First-principles data

tetragonal AgCuY in No. 107, Ca-for-Y substitution (Ca(Y)), substituted fraction x = 1/9 | PET-OMat-S (machine-learned potential) | substitution energy 0.47 eV
tetragonal ordered In0.6Ga0.4Sb in No. 119, (100) surface, thickness t = 9.0 Å | HSE06 hybrid DFT | theoretical smallest direct gap 1.050 eV
K2Pb2O3 in I213, neutral O interstitial, 28-atom cell | HSE06 hybrid DFT | theoretical widest gap near the Fermi level 1.482 eV | theoretical gap between filled and empty levels 1.482 eV
Ti2Ru in P4/mmm, neutral Ru vacancy, 24-atom cell, Ti-rich | PET-OMat-S (machine-learned potential) | formation energy 1.32 eV
LiNbO3-type zinc metastannate | evGW@r2SCAN | theoretical widest gap near the Fermi level 3.601 eV | theoretical gap between filled and empty levels 3.601 eV; vs observed: band gap = 3.4 eV
molybdenum trioxide-II, Co-for-Mo substitution (Co(Mo)), substituted fraction x = 1/8 | HSE06 hybrid DFT (remark: doubtful: it includes the strain energy of another functional's geometry) | substitution energy 7.81 eV
trigonal MgRh2Si2Zn3 in No. 156, Ge-for-Si substitution (Ge(Si)) (site 1 of 2), substituted fraction x = 1/8 | BEEF-vdW | substitution energy 0.37 eV
monoclinic Au2Sn2Sr3 in No. 12, (001) surface, thickness t = 22.7 Å | GGA-PBEsol | density of states within about 0.2 eV of the Fermi level 0.700 states/eV per atom
silicon-III, substitutional Mg impurity (Mg(Si)), substituted fraction x = 1/64 | GGA-PBEsol | substitution energy 0.92 eV
monoclinic SbSnTe3 in No. 11, P-for-Sb substitution (P(Sb)), substituted fraction x = 1/8 | r2SCAN meta-GGA (remark: doubtful: it includes the strain energy of another functional's geometry) | substitution energy 0.81 eV
Hf3Ir2Au3 in P-62m, Li substituting for Au, 1 in 9 | r2SCAN+SOC (remark: doubtful) | density of states within about 0.4 eV of the Fermi level 0.451 states/eV per atom
half-Heusler GePtTi, Zr-for-Pt substitution (Zr(Pt)), substituted fraction x = 1/8 | r2SCAN meta-GGA | lattice constant a 6.023 Å | mean distance from the doped site to its 8 nearest neighbours 2.709 Å | change in volume per atom 3.756 %
monoclinic La6PS5 in No. 12, (010) surface, thickness t = 18.6 Å | r2SCAN meta-GGA | surface energy 1.01 J/m²
orthorhombic cobalt tellurite (CoTeO3) in No. 62, (001) surface, thickness t = 10.5 Å | HSE06 hybrid DFT (remark: not the ground state) | surface energy 0.43 J/m²
HfZr4Ag in P4/mmm, (110) surface, 6.6 Å film | HISS (remark: doubtful: it includes the strain energy of another functional's geometry) | surface energy 1.67 J/m²
monoclinic Mo2O9Zn3 in No. 11, Bi-for-Mo substitution (Bi(Mo)) (site 2 of 2), substituted fraction x = 1/4 | vdW-DF2 (remark: doubtful: it includes the strain energy of another functional's geometry) | substitution energy 8.33 eV